Within PBEsol on r2SCAN+rVV10 geometries, a (001) MgO/CaO superlattice in the rock-salt structure (2 and 2 cation planes in turn, stress-free, space group P4/nmm, pseudocubic axes a ≤ b) (remark: this method missed its lab check) is found to have an ε_∞ along a of 3.69, an ε_∞ (E ∥ b) of 3.69 and an electronic (ion-clamped) permittivity along c of 3.57. anatase TiO2 ((112) film at -2% biaxial strain, space group C2/c, the ideal anatase cell's axes a ≤ b) was studied in GGA-PBEsol (remark: the same calculation in PBEsol on the r2SCAN+rVV10 structure missed its lab check), where its ε_∞ along a equals 6.87, its ε_∞ (E ∥ b) equals 6.87 and its electronic (ion-clamped) permittivity along c equals 6.26.